Computed values

BeZnCd2S2Se2 (Pm); r²SCAN+D3(BJ)+SOC; formation energy -0.87 eV/atom